DFT results

compound, system, theory, mean distance from Si to 2 O neighbours (for the defect's Si) [Å]
β-Ga2O3, "Li dopant on a Ga site neighboring a Si dopant on a Ga site, net charge +1, gallium site of coordination number 4, defect symmetry C1", HSE06 at r2SCAN's lattice, 1.632